* Ba3Mg2Cu2P4 (P-3m1, #164), cell parameters taken from Ba3Mg2Cu2As4: evGW@r2SCAN calculated lowest direct band-gap energy E_dir 1.320 eV
* LaTa2Ge2 (I4/mmm, #139): DFT (r2SCAN) a-axis lattice constant 4.115 Å, lattice parameter c 12.22 Å, calculated density 10.36 g/cm^3, mean nearest-neighbor separation 2.772 Å